bare RuAl(110), Ru atom (bonded to 6 C, and to 2 Al and 2 Ru of the surface) of intact adsorbed (2,4-dimethylpentadienyl)(ethylcyclopentadienyl)ruthenium, coverage 1.00 per nm²; r2SCAN ΔSCF on r2SCAN+rVV10 geometries (remark: not checked against measurements; partly dissociated, with a bond stretched by over 18%; less sure for a transition metal in a compound); core-level Ru 3d5/2 binding-energy shift (relative to Ru bonded to 10 C in gaseous Ru(EtCp)(dmpd), after adding the adsorbate-free surface's work function) -1.32 eV; initial-state part of the Ru 3d5/2 shift (relative to Ru bonded to 10 C in gaseous Ru(EtCp)(dmpd), after adding the adsorbate-free surface's work function) 1.19 eV; final-state (screening) part of the Ru 3d5/2 shift (relative to Ru bonded to 10 C in gaseous Ru(EtCp)(dmpd), after adding the adsorbate-free surface's work function) -2.51 eV